First-principles data

formula & space group & system & theory & remark & result \\
\hline
hydroxylated (-111)-oriented monoclinic HfO₂ surface with 2.3 × 10¹⁴ terminal and 2.3 × 10¹⁴ bridging OH per cm² & - & band of the O-H stretch of hydrogen-bonded OH bonded to two Hf (one mode per cell) at the reacting site before the step O-H* + ZnEt2 → O-ZnEt* + C2H6, cell area 1.3 nm² & r2SCAN+rVV10 & - & mean length of the stretching bonds 0.997 Å; Cartesian force constant between the bond's two atoms (along the bond) 34.0 eV/Å²; hydrogen-bond length from H to O 1.73 Å \\
the gas-phase dissociative ionization e⁻ + LaCl2Br → LaClBr + Cl⁺ + 2 e⁻ & - & - & CCSD(T)//ωB97X-D3(BJ) & not checked against measurements & thermochemical threshold energy at 0 K 18.19 eV \\
LaCl₃ in its bulk form & P63/m & etch reaction LaCl3(s) + 2 PMe3(g) → LaCl3(PMe3)2(g) & RPBE//r2SCAN+rVV10 & only r2SCAN+rVV10 has a lab check's verdict & overall reaction energy per atom removed 0.10 eV \\
dissociative electron capture by gaseous NSi₂H₆ to give SiH₃NSiH₂ + H⁻ & - & parent molecule: disilylaminyl radical & ωB97M-V//ωB97X-D3(BJ) & not checked against measurements & thermochemical threshold energy at 0 K 0.95 eV \\
GaAs (F-43m) at a substitutional Cd doping level of 3.4×10²⁰ cm⁻³ (Ga-site dopant fraction x = 1.56%) & - & neutral dopants in a periodic supercell, undoped r2SCAN lattice parameters, without SOC & LAK on r2SCAN geometries & not checked against measurements & Fermi level below the valence band edge (undoped host with as many holes in jellium) 0.141 eV \\
Si₀.₅Ge₀.₅(100)-p(2×2) (bare surface, buckled dimers) & - & reaction PH2(tBu) → PH2* + tBu* (PH2(tBu) = (tert-butyl)phosphine), 1.22 nm² supercell & r2SCAN+rVV10 & this method missed its lab check on barriers; a lower path may exist; one random arrangement of the alloy & activation barrier (from the adsorbed state) 2.64 eV; transition-state energy (relative to the separated reactants) 0.84 eV \\
interstitial H at the metastable form of the coincidence interface of C54 TiSi2(001) with N-terminated TiN(111) & - & 1.38 nm² per solute atom, 7:19 coincidence of surface unit cells, 4.2° in-plane rotation, strain in TiN of -3.1% and -3.6%, a-axis shortest and c-axis longest & PBEsol & the same calculation in r2SCAN missed its lab check; an idealized interface, with no sites tried inside the TiN; the clean interface may be only metastable; the fracture surfaces are metastable; the conductor would break within itself first & Rice-Wang change in the work of separation per solute atom (negative if embrittling) (solute on the TiSi2 fracture surface) -0.83 eV \\
CH₄* ⟶ CH₃* + H* at the Si-terminated (011) facet of RhSi (MnP structure type, lattice constants b < a < c) & - & - & rev-vdW-DF2 & this method missed its lab check & activation barrier from the adsorbed reactant 1.15 eV; energy of the transition state relative to the gas-phase reactant 1.00 eV \\
polar orthorhombic (Pca21) HfO₂ with Ce on 6.25% of the cation sites & - & ε = +1% (biaxial), (111) film, Hf₃₀Ce₂O₆₄ SQS supercell, uniform P reversal along the tetragonal-mediated path & HSE06 on r2SCAN+rVV10 geometries & not checked against measurements & switching barrier 65.2 meV per formula unit \\
an adlayer of atomic Cl on Ni(111) & - & 0.85 nm² cell & r2SCAN+rVV10//rev-vdW-DF2 & not checked against measurements; its magnetic state may differ from rev-vdW-DF2's & mean formation energy per adsorbate (10.6 per nm², against Cl2(g)) -2.04 eV \\
α-cristobalite SiO2(101) with 4.9 single silanols per nm² & - & reaction O-WCl4* + GeH4 → O-WHCl3* + GeH3Cl (ligand swap with a co-reactant; following O-H* + WCl5 → O-WCl4* + HCl; the grafted W is bonded to one O and one OH of the surface), 1.63 nm² cell & transition-state theory on HSE06-D3(BJ)//r2SCAN+rVV10 with a ωB97M-V cluster correction & not checked against measurements & log10 of the rate of crossing the barrier in s⁻¹ (from the gas at 1 Torr, per free site, 100 °C) -5.8; log10 of the rate of crossing the barrier in s⁻¹ (from the gas at 1 Torr, per free site, 200 °C) -3.9; log10 of the rate of crossing the barrier in s⁻¹ (from the gas at 1 Torr, per free site, 300 °C) -2.7; log10 of the rate of crossing the barrier in s⁻¹ (from the gas at 1 Torr, per free site, 400 °C) -1.8; log10 of the rate constant of crossing the barrier in s⁻¹ (from the adsorbed state, 100 °C) 0.3; log10 of the rate constant of crossing the barrier in s⁻¹ (from the adsorbed state, 200 °C) 2.9 \\
c-Si & - & substitutional nitrogen next to an interstitial oxygen atom, charge 0, spin 1/2, about C1 symmetry, nucleus: Si with 4 Si at 2.35 to 2.36 Å, 5.81 Å from the atom with the most spin & HSE06 & - & net spin on the atom (in its Voronoi cell) 0.018 electrons; net s spin on the atom (in its PAW sphere) 0.002 electrons; net p spin on the atom (in its PAW sphere) 0.006 electrons \\
aqueous cleavage of the Si-Sb bond of SiH2(OH)-SbH2 (a cluster model of antimony-doped silicon) by F⁻ & - & microsolvated by 3 extra waters, 1 mol/L etchant, associative route & ωB97M-V/C-PCM//B3LYP-D4 & this method missed its lab check; the change with temperature is unreliable & log10 of the Eyring rate per bond in s⁻¹ (80 °C, 1 mol/L of etchant) 5.9 \\
gaseous AlMe2F & - & name: fluorodimethylaluminium & ωB97M-V//ωB97X-D3(BJ) & not checked against measurements; the ion is at best metastable & adiabatic electron affinity -0.04 eV; anion vertical detachment energy 0.75 eV \\
3C-SiC & F-43m & O on C's site next to a vacancy of C, 3C polytype, charge +1, spin 1/2, about Cs symmetry, nucleus: Si with 3 C at 1.87 to 1.91 Å and 1 Si at 2.63 Å, with the most spin, mean of 2 alike & HSE06 & - & net spin on the atom (in its Voronoi cell) 0.226 electrons; net s spin on the atom (in its PAW sphere) 0.025 electrons; net p spin on the atom (in its PAW sphere) 0.086 electrons; net d spin on the atom (in its PAW sphere) 0.007 electrons \\
amorphous In-Ga-Zn oxide (In:Ga:Zn = 1:3:6) & - & Ga atom (bonded to 4 O; 2.44 Å from the defect) at interstitial H (charge -1; as a hydroxyl; nearest metals Ga at 2.4 Å, Zn at 2.5 Å, Zn at 2.6 Å, Zn at 2.7 Å and Ga at 2.9 Å) & LAK on r2SCAN geometries & such values missed their lab check; a learned potential made the glass; metals trap two of the electrons, and in HSE06 such forms are almost never as stable as charge +1; includes a lasting rearrangement of the glass & quadrupole coupling C_Q of ⁷¹Ga 30.7 MHz \\
reaction Ru(chd)(CO)3* + O* → Ru(CO)3* + cyclo[CH(O)CH2CH2CHCHCH]* on Ru(0001) & - & chd: 1,3-cyclohexadiene & r2SCAN+rVV10//rev-vdW-DF2 & this method puts whole depositions too far uphill & reaction energy (each species adsorbed separately) 0.35 eV \\
Ti(CH3CH(CH3)O)(CH3C(CH3)O) adsorbed on N/Ti-terminated TiN(100) & - & - & r2SCAN+rVV10//rev-vdW-DF2 & the same calculation in rev-vdW-DF2 missed its lab check & formation energy (against Ti(s), CH4(g), H2O(g) and H2(g)) 1.76 eV \\
Sc at the Σ5 (210)[001] symmetric tilt grain boundary in fcc Cu & - & substituting for Cu, 1.17 solute atoms per nm² & r2SCAN & the solute changed the boundary's structure & shortest Sc-Cu distance 2.59 Å; Bader charge of the Sc solute 1.61 e; expansion normal to the boundary, relative to the clean one 0.03 Å \\
GaInZnO₄ & No. 160 & O vacancy, ordered structure, O site coordinated by 3 Ga and 1 Zn, neutral charge state, defect concentration 1×10²⁰ cm⁻³, 300 K, RTA & PBEsol (partly with r2SCAN force constants) + T-matrix and Boltzmann transport & the same calculation in r2SCAN missed its lab check; the real, disordered material conducts heat much less well; a lower structure may have been missed; this charge state may not be the stable one & phonon frequency (below which 50% of the heat is carried) 1.4 THz; phonon mean free path (below which 50% of the heat is carried) 240 nm \\
hydroxylated alpha-phase Al₂O₃ (0001) with 15.3 × 10¹⁴ bridging OH groups per cm² & - & C atom (bonded to 3 H and O; one of 4 alike) of intact adsorbed Sn(OMe)4, coverage 0.73 × 10¹⁴ cm⁻² & HSE06 ΔSCF on r2SCAN+rVV10 geometries & not checked against measurements & core-level C 1s binding-energy shift (relative to C bonded to 3 H and O in gaseous Sn(OMe)4) -1.54 eV \\
am-In₂O₃ & - & O atom (bonded to 4 In; 3.54 Å from the defect) at interstitial H (charge +1; as a hydroxyl; nearest metals In at 2.4 Å, In at 2.4 Å, In at 2.8 Å, In at 2.9 Å and In at 3.3 Å) & HSE06 on r2SCAN geometries & such values missed their lab check; a learned potential made the glass & quadrupole coupling C_Q of ¹⁷O -2.33 MHz \\
an isolated pair of neutral Fe and Hg atoms & - & lowest electronic state found, relative to the separate atoms & scalar-relativistic PBE0 & not checked against measurements & interaction energy (2.4 Å apart) 0.358 eV; interaction energy (2.6 Å apart) 0.090 eV \\
amorphous oxide with a metal composition of In:Ga:Zn = 1:1:2 & - & Ga atom (bonded to 4 O; 3.53 Å from the defect) at interstitial H (charge -1; as a hydroxyl; nearest metals Zn at 2.6 Å, Zn at 2.6 Å, Ga at 2.6 Å, Ga at 2.6 Å and In at 2.9 Å) & HSE06 on r2SCAN geometries & such values missed their lab check; a learned potential made the glass; metals trap two of the electrons, and in HSE06 such forms are almost never as stable as charge +1; includes a lasting rearrangement of the glass & quadrupole coupling C_Q of ⁷¹Ga -7.2 MHz \\